Calculations on the (0001) surface of Au2Sn3 in P63/mmc (13.1 Å film) with r²SCAN (remark: doubtful) yield a workfunction of 4.20 eV.
With PET-OMat-S (machine-learned potential), we obtain for Ca3NiCu in No. 11 a bulk modulus of 34 GPa.
Calculations on a Pb atom occupying a Ti lattice site (site 3 of 5) in Ti5Cr2C2N5 in No. 160 (20% Pb) with HSE yield a net magnetic moment of the simulation cell (spin only) of 5.443 μB and a maximum local spin moment of 2.540 μB.
Calculations on a neutral Fe vacancy (site 5 of 6) in Fe14ZnGe in Cmmm (32-atom cell) with GGA-PBEsol yield a N(E) within ~0.4 eV of EF of 0.950 states/eV per atom, a spin polarisation in the vicinity of the Fermi level of -2.12 %, a net magnetic moment of the simulation cell (spin only) of 59.02 μB and a maximum local spin moment of 2.467 μB.
Calculations on a Br atom occupying a F lattice site (site 1 of 5) in NaHf2VF11 in No. 12 (1 in 22) with r²SCAN yield a net magnetic moment of the simulation cell (spin only) of 6 μB and a maximum local spin moment of 2.429 μB.
Calculations on an In atom occupying a Hg lattice site in fluorite-type mercuric fluoride (1 in 16) with PBEsol+D3(BJ) yield a calculated max. energy gap near EF of 0.748 eV and a calculated highest occupied to lowest unoccupied eigenvalue gap of 0.000 eV.
Calculations on neutral antisite Co on the Al sublattice (11-fold site) in NbCoAl5 in No. 123 (28-atom cell, from the pure elements) with HSE (remark: doubtful: it includes the strain energy of another functional's geometry) yield a formation enthalpy of 0.36 eV.
With r²SCAN+SOC, we obtain for the (001) surface plane of Y3Te2Se in No. 139 (9.1 Å film) (remark: doubtful) a workfunction of 2.98 eV.